With HSE06, we obtain for In2Al4As3PSb2 in C2 a density of 4.428 g cm⁻³, a nearest-neighbor distance averaged over all atoms of 2.514 Å, an a-axis lattice constant of 5.934 Å, a cell parameter along the b axis of 17.82 Å, a c of 5.934 Å and an angle between the a and c axes of the conventional cell of 90.34 degrees.
Experiment gives unstrained AuIn2 (Fm-3m) a density of 10.3 g/cm³. Calculations on fluorite-type AuIn2 (-0.75% [110] uniaxial strain) with r²SCAN yield a density of 9.981 g cm⁻³, a nearest-neighbor distance averaged over all atoms of 2.843 Å, a min. Au–1NN distance of 2.843 Å, a distance from Au to its farthest first-shell neighbor of 2.849 Å and an average lateral strain of 0.309 %.
With r²SCAN, we obtain for Nb4Se3S in P-6m2 a density of 7.625 g cm⁻³, a nearest-neighbor distance averaged over all atoms of 2.551 Å, an a-axis lattice constant of 6.828 Å, a c of 3.455 Å, an average distance from S to its 6 nearest neighbors of 2.462 Å and an average distance from Se to its 6 nearest neighbors of 2.681 Å.
Calculations on MoCrB2 in Amm2 with r²SCAN yield a density of 7.553 g cm⁻³, a nearest-neighbor distance averaged over all atoms of 2.021 Å, an a-axis lattice constant of 2.997 Å, a cell parameter along the b axis of 3.040 Å, a c of 8.181 Å and a ⟨d⟩ from the Mo site to its 7 NNs of 2.290 Å.
Calculations on Cu3Ni in P63/mmc with r²SCAN yield a density of 9.286 g cm⁻³, a nearest-neighbor distance averaged over all atoms of 2.496 Å, an a-axis lattice constant of 5.012 Å, a c of 4.099 Å and a ⟨d⟩ from the Ni site to its 12 NNs of 2.505 Å.
With r²SCAN, we obtain for CaIrGaSi in R3m a density of 6.973 g cm⁻³, a nearest-neighbor distance averaged over all atoms of 2.615 Å, an a-axis lattice constant of 4.126 Å, a c of 16.00 Å and a ⟨d⟩ from the Si site to its 6 NNs of 2.578 Å.
With r²SCAN, we obtain for titanium cobalt antimonide in P4/nmm a density of 7.807 g cm⁻³, a nearest-neighbor distance averaged over all atoms of 2.607 Å, an a-axis lattice constant of 3.950 Å, a c of 6.232 Å and a ⟨d⟩ from the Co site to its 12 NNs of 2.680 Å.
Calculations on Pb4HgTeSe4 in I4/m with r²SCAN yield a density of 8.321 g cm⁻³, a nearest-neighbor distance averaged over all atoms of 3.034 Å, an a-axis lattice constant of 9.795 Å, a c of 6.127 Å and a ⟨d⟩ from the Hg site to its 6 NNs of 3.040 Å.
With r²SCAN, we obtain for Pd5Pt3Si4 in I-42m a density of 11.09 g cm⁻³, a nearest-neighbor distance averaged over all atoms of 2.460 Å, an a-axis lattice constant of 5.601 Å, a c of 11.74 Å, an average distance from Pt to its 10 nearest neighbors of 2.692 Å and an average distance from Pd to its 10 nearest neighbors of 2.694 Å.
Calculations on LaCuP in P6_3/mmc with r²SCAN yield a density of 6.455 g cm⁻³, a nearest-neighbor distance averaged over all atoms of 2.601 Å, an a-axis lattice constant of 4.022 Å, a c of 8.574 Å and a ⟨d⟩ from the Cu site to its 3 NNs of 2.322 Å.
With r²SCAN, we obtain for Pb2MgSnTe4 in P4mm a density of 6.841 g cm⁻³, a nearest-neighbor distance averaged over all atoms of 3.058 Å, an a-axis lattice constant of 4.524 Å, a c of 12.66 Å and a ⟨d⟩ from the Mg site to its 6 NNs of 3.121 Å.
Calculations on Ti3WAl4 in C2 with r²SCAN yield a density of 5.738 g cm⁻³, a nearest-neighbor distance averaged over all atoms of 2.670 Å, an a-axis lattice constant of 9.301 Å, a cell parameter along the b axis of 4.972 Å, a c of 5.660 Å and an angle between the a and c axes of the conventional cell of 105.7 degrees.
Experimentally, BaPd2P2 (P4/mmm) has a = 4.256, c = 5.647 Å (CeMg2Si2 type, powder). With r²SCAN, we obtain for BaPd2P2 in P4/mmm a density of 6.538 g cm⁻³, a nearest-neighbor distance averaged over all atoms of 2.620 Å, an a-axis lattice constant of 4.269 Å, a c of 5.743 Å and a ⟨d⟩ from the Ba site to its 16 NNs of 3.517 Å.
With PBEsol, we obtain for Sr2Ge4Sb3As in Cm a density of 5.694 g cm⁻³, a nearest-neighbor distance averaged over all atoms of 2.791 Å, an a-axis lattice constant of 17.55 Å, a cell parameter along the b axis of 4.190 Å, a c of 7.255 Å and an angle between the a and c axes of the conventional cell of 97.94 degrees.
In the lab, ZrAl2 (P63/mmc) shows a density of 4.561 g/cm³ (X-ray density) and a = 5.282, c = 8.748 Å (Zn2Mg type). With r²SCAN, we obtain for hexagonal Laves phase zirconium dialuminide a density of 4.571 g cm⁻³, a nearest-neighbor distance averaged over all atoms of 2.767 Å, an a-axis lattice constant of 5.278 Å, a c of 8.744 Å and a ⟨d⟩ from the Zr site to its 16 NNs of 3.141 Å.
Calculations on ordered SnSe1.5S0.5 in Fmm2 with PBEsol yield a density of 5.842 g cm⁻³, a nearest-neighbor distance averaged over all atoms of 2.559 Å, an a-axis lattice constant of 7.343 Å, a cell parameter along the b axis of 8.842 Å, a c of 8.868 Å and a ⟨d⟩ from the Sn site to its 8 NNs of 3.063 Å.